Computed values

crystal	case	method	remark	free-surface segregation energy of a solute from a substitutional site in bulk Ir to the TaN fracture surface (negative if bound) [eV]
Cl segregant at the N-terminated Ir(111)/WC-type TaN(0001) coincidence interface	1 solute per 1.02 nm², 16:13 surface unit cell match, twist angle 13.9°, TaN strain 2.7% and 2.7%	DFT (r2SCAN)	not checked against measurements; an idealized interface, with no sites tried inside the TaN; the fracture surfaces are metastable; the host has moments that may be an artifact	-8.21